First-principles data

Ag6 Ga1 Ge1 (P-6m2), slab: large by r2SCAN => r2SCAN adsorption energy difference (COOH minus HCOO) 0.83 eV
Cu2 In5 Ni1 Sn1 (P4/mbm) by r2SCAN => r2SCAN adsorption energy difference (COOH minus HCOO) 0.69 eV
Ag2 Cs1 Te2 (I4/mmm), slab: large by r2SCAN (remark: −0.15 eV on another face) => r2SCAN adsorption energy difference (COOH minus HCOO) 0.2 eV